Computed values

gas-phase EI fragmentation of Mo(allyl) giving [allyl]⁺ + Mo + 2e⁻; r²SCAN-D4//ωB97X-D3(BJ) (remark: not checked against measurements); thermochemical threshold energy at 0 K 9.88 eV
gas-phase dissociative electron attachment e⁻ + Rh(acac)(cod) → Rh(acac)⁻ + cod, acac: acetylacetonato, cod: 1,5-cyclooctadiene; r²SCAN-D4//ωB97X-D3(BJ) (remark: not checked against measurements; a ground state's spin is unsure); thermochemical threshold energy at 0 K 3.41 eV
gas-phase dissociative ionization e⁻ + WPhCl5 → WPhCl4 + Cl⁺ + 2 e⁻; ωB97M-V//ωB97X-D3(BJ) (remark: not checked against measurements); thermochemical threshold energy at 0 K 14.60 eV
ionizing collision of an electron with a free WOBr3 molecule producing WOBr2 + Br⁺ + 2e; B2GP-PLYP-D3(BJ)//ωB97X-D3(BJ) (remark: not checked against measurements; a ground state's spin is unsure); thermochemical threshold energy at 0 K 15.04 eV
gas-phase ion-pair formation e⁻ + AlCpCl → AlCp⁺ + Cl⁻ + e⁻; ωB97M-V//ωB97X-D3(BJ) (remark: not checked against measurements); thermochemical threshold energy at 0 K 6.76 eV
electron-induced dipolar dissociation of gaseous RuH(PF3)4 into H⁻ and Ru(PF3)4⁺; r²SCAN-D4//ωB97X-D3(BJ) (remark: not checked against measurements); thermochemical threshold energy at 0 K 9.60 eV
dissociative electron capture by gaseous MoBr(CO) to form the MoBr⁻ anion and neutral CO; PBE0-D3(BJ)//ωB97X-D3(BJ) (remark: not checked against measurements); thermochemical threshold energy at 0 K 0.28 eV
the gas-phase dissociative electron attachment e⁻ + PO2(OH) → PO2 + OH⁻; r²SCAN-D4//ωB97X-D3(BJ) (remark: not checked against measurements); thermochemical threshold energy at 0 K 2.72 eV
the gas-phase dissociative ionization e⁻ + GeCl3(OMe) → GeCl2(OMe)⁺ + Cl + 2 e⁻; B2GP-PLYP-D3(BJ)//ωB97X-D3(BJ) (remark: not checked against measurements); thermochemical threshold energy at 0 K 11.83 eV
dissociative electron attachment to gas-phase SiH2(C2H4) yielding SiH(C2H4)⁻ + H; PBE0-D3(BJ)//ωB97X-D3(BJ) (remark: not checked against measurements); thermochemical threshold energy at 0 K 2.14 eV
the gas-phase dissociative ionization e⁻ + FeOCl → FeO + Cl⁺ + 2 e⁻; ωB97M-V//ωB97X-D3(BJ) (remark: not checked against measurements; a ground state's spin is unsure); thermochemical threshold energy at 0 K 16.94 eV
gas-phase dissociative ionization e⁻ + ZrMeF2 → ZrMeF + F⁺ + 2 e⁻; PBE0-D3(BJ)//ωB97X-D3(BJ) (remark: not checked against measurements; a ground state's spin is unsure); thermochemical threshold energy at 0 K 24.22 eV